Computed values

Calculations on the indium gallium aluminum phosphide InGaAlP3 (space group P63mc) with GAM yield a formation energy from the elements of -0.11 eV per atom. Calculations on intermetallic PtNiAl2 (space group I-4m2) with SevenNet-0 (machine-learned potential) yield a minimum optical phonon frequency ω_min at the Γ point (imaginary modes negative) of 97.98 cm^-1. With r2SCAN, we obtain for K2CdSiO4 (space group I-4) a crystallographic density D_x of 3.725 g/cm³, an avg. NN distance r_NN of 1.986 angstrom, an a of 5.816 angstrom, a cell length c of 7.452 angstrom and a ⟨d⟩ from the Si site to its 4 NNs of 1.643 angstrom. Calculations on the vanadium iridium germanide V6IrGe (space group Pm-3) with PBEsol (remark: doubtful) yield an EPC constant λ of 1.057 and an electronic MFP λ_e (T = 300 K) of 1.479 nm. Calculations on In2Al3AsBi4 (space group R3m) with r2SCAN+SOC yield a V/N of 32.7 Å³ per atom. Calculations on W2Nb2GeSi7 (space group P4mm) with MACE-MPA-0 (machine-learned potential) yield a Hill-averaged shear modulus G_H of 146.6 GPa, an aggregate Young's modulus Y (VRH) of 361.3 GPa, an elastic constant C11 of 354.0 GPa, an elastic constant C12 of 154.0 GPa, an elastic constant C13 of 129.2 GPa and an elastic constant C33 of 510.1 GPa. With rev-vdW-DF2, we obtain for the tin lead gold iodide SnPbAuI7 (space group P1) a formation energy from the elements of -0.70 eV per atom. With r2SCAN+D3(BJ), we obtain for Mg2GaPN4 (space group Pmn21) ((001) plane strained biaxially by +0.8%) an ε_s of 8.7. With PBEsol, we obtain for the rubidium potassium oxide RbKO (space group P42/mmc) a bulk modulus of 29 GPa. With HSE12, we obtain for the yttrium scandium indium nitride YSc2InN (space group P4/mmm) (uniaxial [110] strain of +1.5%) (remark: without LO-TO splitting) an ω_max(Γ) of 485 cm^-1. With PBEsol, we obtain for SrCuPF (space group P4/nmm) a minimum optical phonon frequency ω_min at the Γ point (imaginary modes negative) of 89.95 cm^-1. With HSE06, we obtain for Ti2PdNi3Al2 (space group P-4m2) a density of states N(E) averaged over approximately E_F ± 0.2 eV of 0.585 states/eV per atom.